Compound & Symmetry & Functional & Result \\
\hline
lithium chromate & R3̄, No. 148 & r2SCAN shifted to the HSE06 gap & refractive index extrapolated to infinite wavelength 1.92; high-frequency dielectric constant ε∞ 3.68; index of refraction at 589 nm 1.99; Δn(λ → ∞) 0.001; refractive-index anisotropy at 589 nm 0.003; Vd 18 \\
PbInVCl₆ & P312, No. 149 & r2SCAN+U+rVV10 shifted to the HSE06 gap & refractive index extrapolated to infinite wavelength 2.00; high-frequency dielectric constant ε∞ 4.00; index of refraction at 589 nm 2.08; Δn(λ → ∞) 0.076; refractive-index anisotropy at 589 nm 0.009; direct absorption edge (α = 1 μm⁻¹) 1.85 eV \\
RbLu(NH₂)₄ & C2/c, No. 15 & r2SCAN shifted to the HSE06 gap & refractive index extrapolated to infinite wavelength 1.65; high-frequency dielectric constant ε∞ 2.74; index of refraction at 589 nm 1.68; Δn(λ → ∞) 0.026; refractive-index anisotropy at 589 nm 0.034; Vd 33 \\
Rb₂CuRhBr₆ & P3̄m1, No. 164 & r2SCAN+rVV10 shifted to the HSE06 gap & refractive index extrapolated to infinite wavelength 2.14; high-frequency dielectric constant ε∞ 4.57; index of refraction at 589 nm 2.32; Δn(λ → ∞) 0.151; refractive-index anisotropy at 589 nm 0.710; direct absorption edge (α = 1 μm⁻¹) 1.60 eV \\